{"formula": "LaBiFe2O6", "sg": "R32", "xc": "MS-PBEl", "E_f [eV atom⁻¹]": -1.72}
{"formula": "tetragonal Ti5NiGa4", "sg": "P4/mmm", "xc": "DFT-HSE06", "remark": "doubtful: it includes the strain energy of another functional's geometry", "E_f [eV atom⁻¹]": -0.47}
{"formula": "Rb2NbI6", "sg": "Fm-3m", "xc": "PET-OMAD-S (machine-learned potential)", "E_f [eV atom⁻¹]": -1.06}
{"formula": "tetragonal Pd8Sn", "sg": "I4/mmm", "xc": "TM", "remark": "doubtful: it includes the strain energy of another functional's geometry", "E_f [eV atom⁻¹]": -0.28}